First-principles data

zirconium (Zr) (P6$_3$/mmc), Hf diffusion by exchange with a vacancy, Zr-site substitutional–vacancy pair, vacancy also on the Zr site by r²SCAN -> μ(Hf) at the transition state 0.25 Bohr magnetons, transition-state relaxation volume -14.4 Å3, closest Hf-Zr contact in the saddle-point configuration 2.80 angstrom
Ni$_2$Al$_3$ (P$\bar{3}$m1), Hf diffusion by exchange with a vacancy, starting from an Hf_Ni–V_Ni pair, whose minimum-energy arrangement puts Hf on the Al sublattice by r²SCAN -> magnetic moment of Hf in the lowest-energy state 0 Bohr magnetons, ground-state relaxation volume 11.8 Å3, closest Hf-Ni contact in the lowest-energy structure 2.49 angstrom, closest Hf-Al contact in the lowest-energy structure 2.75 angstrom